Simulation summary

Formula & System & Method & Remark & Substitutional impurity energy on the gallium site in the bulk region of GaAs, referenced to the principal interface site [eV] & E(Ga site, 7th GaAs atomic layer) − E(main interface site) [eV] & ΔE vs. main interface site (Ga site, 3rd atomic layer of GaAs) [eV] & Energy difference ΔE for Ga-site substitution in the first GaAs atomic layer, measured from the main interface site [eV] \\
\hline
Ge in place of Ga at the interface of Pt(001) on GaAs(001) & 1.56×10¹⁴ per cm² & r2SCAN & an idealized interface; this method failed its lab check on Si and Ge & 1.22 & 0.95 & 0.37 & 0.00 \\